DFT results

Calculations on BaSrScWO5N (Imm2) with r2SCAN meta-GGA yield an E_f of -2.89 eV atom⁻¹.